The (110) surface of ScInN2 (P4/mmm) (4.5 Å film) was studied in PBEsol, where its electron affinity (EA) equals 3.79 eV. The (110) facet of GaInPt (F-43m) (thickness t = 6.6 Å) was studied in PBE, where its mean nearest-neighbour distance equals 2.656 Å, its film thickness measured between the outermost atomic centers equals 4.924 Å and its minimum interatomic distance equals 2.557 Å. The (100) facet of IrRhO4 (Cmmm) (thickness t = 12.8 Å) was studied in revPBE (remark: doubtful: it includes the strain energy of another functional's geometry), where its E_surf equals 1.35 J m⁻². The (11-20) facet of ZnSiP2 (P3m1) (thickness t = 5.7 Å) was studied in PBE, where its mean nearest-neighbour distance equals 2.237 Å, its film thickness measured between the outermost atomic centers equals 4.362 Å and its minimum interatomic distance equals 2.141 Å. The (110) facet of PdPtSi (F-43m) (thickness t = 4.1 Å) was studied in PBE, where its E_surf equals 1.30 J m⁻². Ti12BCSi4 (P-62m) was studied in PBEsol (remark: doubtful: it includes the strain energy of another functional's geometry), where its mixing enthalpy with respect to P-62m Ti6BSi2 and P-62m Ti6CSi2 equals -3.172 meV atom⁻¹. Within LDA, neutral H at an interstitial site in Z-phase CrNbN (pure-element reservoirs, 24-atom supercell) (remark: doubtful: it includes the strain energy of another functional's geometry) is found to have a formation enthalpy of -0.19 eV. The (100) facet of Zn3S2Se (Imm2) (thickness t = 3.9 Å) was studied in PBE0@PBE, where its electron affinity (EA) equals 2.57 eV.